Simulation summary

## OH adsorbed on Al/Sc-terminated Al3Sc(111), slab cell with a surface area of 1.16 nm²
rev-vdW-DF2 results
remark: not checked against measurements; the surface itself rearranges; at best metastable in rev-vdW-DF2
E_form per adsorbate (mean, 15.5 nm⁻², reference states H2O(g), H2(g)): -1.26 eV

## Ir (Fm-3m), free-standing (100) nanofilm (thickness 0.77 nm), 4 atomic planes, ordered array of 6.7 H adatoms per nm² on the upper surface, at 300 K, current flow in the [001] direction
PBEsol on rescaled r2SCAN geometries results
remark: not checked against measurements
ballistic-limit G/W: 17.6 G₀/nm
specific ballistic conductance Gb/A: 1.78 ×10¹⁵ S/m²
conductance per unit cross section relative to bulk in the ballistic limit: 0.866
conductivity relative to bulk at the same constant relaxation time: 0.541
ballistic conductance normalised by that of the bare film for the same transport direction: 0.795

## gas-phase dissociative electron attachment e⁻ + RuMeCl2 → RuMeCl + Cl⁻
ωB97M-V//ωB97X-D3(BJ) results
remark: not checked against measurements; a ground state's spin is unsure
reaction threshold energy from thermochemistry at 0 K: 0.01 eV

## Co(CH3CH(CH3)NCHCNCH(CH3)CH3)(iPr-dad) adsorbed on Si-terminated CoSi2(111), iPr-dad: 1,4-diisopropyl-1,4-diazabutadiene
rev-vdW-DF2 results
remark: this method missed its lab check; close to its periodic image, so may depend on the cell's size
formation energy ΔEf with respect to solid cobalt and gaseous CH4, NH3 and H2: 12.24 eV